2H-MoS2 (space group P63/mmc), Ge on S's site
functional: HSE06
free-to-bound emission linewidth at 300 K (hole capture in charge state -2): 0.20 eV

tetragonal perovskite barium metatitanate, Ba-site Al (Al_Ba)
functional: DD-RSH-CAM
remark: the perfect host is probably unstable at 0 K; this method missed its lab check on levels
free-to-bound emission linewidth at 300 K (hole capture in charge state 0): 0.69 eV